Ni7Pt5 (space group C2/m) by r²SCAN => N(E<sub>F</sub>) including spin-orbit coupling 0.88 per eV per atom, cohesion energy calculated with SO coupling 4.88 eV per atom
RbTl<sub>3</sub>Mn<sub>2</sub>Cl<sub>9</sub> (space group P-3m1) by r2SCAN+U+rVV10 => N(E<sub>F</sub>) including spin-orbit coupling 0.15 per eV per atom
NiIr<sub>2</sub>Ga<sub>3</sub> (space group P-3m1) by r²SCAN => N(E<sub>F</sub>) including spin-orbit coupling 0.26 per eV per atom
Cu<sub>6</sub>Au<sub>5</sub>Zn (space group Immm) by r²SCAN => N(E<sub>F</sub>) including spin-orbit coupling 0.28 per eV per atom
Co<sub>3</sub>Pt<sub>7</sub> (space group C2/m) by r²SCAN => N(E<sub>F</sub>) including spin-orbit coupling 0.83 per eV per atom, cohesion energy calculated with SO coupling 5.10 eV per atom
V<sub>2</sub>NiPt<sub>5</sub> (space group Pbam) by r²SCAN => N(E<sub>F</sub>) including spin-orbit coupling 0.93 per eV per atom, cohesion energy calculated with SO coupling 5.42 eV per atom
Sc3Ir2Cu (space group Cmmm) by r²SCAN => N(E<sub>F</sub>) including spin-orbit coupling 0.54 per eV per atom, cohesion energy calculated with SO coupling 5.63 eV per atom
TiTa2Fe8Al (space group P3m1) by r²SCAN => N(E<sub>F</sub>) including spin-orbit coupling 0.64 per eV per atom, cohesion energy calculated with SO coupling 5.15 eV per atom
La<sub>4</sub>PtZn<sub>3</sub> (space group P4/mmm) by r²SCAN => N(E<sub>F</sub>) including spin-orbit coupling 0.85 per eV per atom, cohesion energy calculated with SO coupling 3.65 eV per atom
Y2TaC2 (space group C2/c) by r²SCAN => N(E<sub>F</sub>) including spin-orbit coupling 0.39 per eV per atom, cohesion energy calculated with SO coupling 6.75 eV per atom
Zr<sub>2</sub>CI<sub>2</sub> (space group P-3m1) by r2SCAN+rVV10 => N(E<sub>F</sub>) including spin-orbit coupling 0.15 per eV per atom
TaVW<sub>6</sub> (space group Cmmm) by r²SCAN => N(E<sub>F</sub>) including spin-orbit coupling 0.33 per eV per atom, cohesion energy calculated with SO coupling 7.29 eV per atom